Calculated properties

transition-state theory on rev-vdW-DF2//r²SCAN+rVV10 predicts that the reaction [CHO2]* + Ru(tmm)(CO)3 → [CHO2]Ru(tmm)(CO)2* + CO (Ru(tmm)(CO)3 = tricarbonyl(trimethylenemethane)ruthenium) at a full inhibitor layer of HCOOH (bound by HCOOH + OH* → CHO2* + H2O; 4.1 per nm²) on a-SiO₂ slab with 4.1 surface OH per nm² (1.45 nm² surface unit cell, gas-phase pressure of 10 Pa) (remark: not checked against measurements; an unconfirmed saddle; one patch of a glass that a learned potential made; the separated products may be too high; the slab has a lower form; with estimated vibrations) has a log10 of the net turnover frequency in s⁻¹ at 150 °C, neglecting competing reactions of -19.6, a log10 of the net turnover frequency in s⁻¹ at 250 °C, neglecting competing reactions of -16.2 and a log10 of the net turnover frequency in s⁻¹ at 350 °C, neglecting competing reactions of -13.9.